- glassy ZrO2–WO3–HfO2–TeO2 (50 mol% ZrO2, 29 mol% WO3, 12 mol% HfO2, 9 mol% TeO2): DFT (r2SCAN) (remark: a learned potential made the glass) static relative permittivity 14.5
- glassy Ga18Sb32Te50 (at.%): DFT (r2SCAN) (remark: a learned potential made the glass) static relative permittivity 29.9
- glassy Si8As27Se17S48 (at.%): DFT (r2SCAN) (remark: a learned potential made the glass) static relative permittivity 7.45
- glassy Si0.93Y0.07O0.45N1.01: DFT (r2SCAN) (remark: a learned potential made the glass) static relative permittivity 7.93
- glassy ZnO-Ga2O3-In2O3 (molar ratio 83:8.8:8.2): DFT (r2SCAN) (remark: a learned potential made the glass) static relative permittivity 13.0
- amorphous Si74K20Zr6 oxide: DFT (r2SCAN) (remark: a learned potential made the glass) static relative permittivity 5.61
- glassy Al2O3–TeO2 (10.5 mol% Al2O3, 89.5 mol% TeO2): DFT (r2SCAN) (remark: a learned potential made the glass) static relative permittivity 18.4
- glassy Nb2O5–La2O3–HfO2 (47.2 mol% Nb2O5, 41.5 mol% La2O3, 11.3 mol% HfO2): DFT (r2SCAN) (remark: a learned potential made the glass) static relative permittivity 23.2
- glassy Ag6Sb36Se37S21 (at.%): DFT (r2SCAN) (remark: a learned potential made the glass) static relative permittivity 26.4
- amorphous Si59B41 oxide: DFT (r2SCAN) (remark: a learned potential made the glass) static relative permittivity 3.67
- glassy Nb2O5–TeO2 (28.2 mol% Nb2O5, 71.8 mol% TeO2): DFT (r2SCAN) (remark: a learned potential made the glass) static relative permittivity 28.4
- glassy Si0.86Al0.14O0.59N0.89: DFT (r2SCAN) (remark: a learned potential made the glass) static relative permittivity 6.97
- glassy B2O3–Y2O3–ZrO2–SiO2 (20.8 mol% B2O3, 18.1 mol% Y2O3, 33.3 mol% ZrO2, 27.8 mol% SiO2): DFT (r2SCAN) (remark: a learned potential made the glass) static relative permittivity 12.2
- glassy Si0.63Al0.37O0.54N0.85: DFT (r2SCAN) (remark: a learned potential made the glass) static relative permittivity 8.58
- amorphous Nb50Zr50 oxide: DFT (r2SCAN) (remark: a learned potential made the glass) static relative permittivity 22.4
- glassy Hf0.78Lu0.22O0.76N0.76: DFT (r2SCAN) (remark: a learned potential made the glass) static relative permittivity 22.5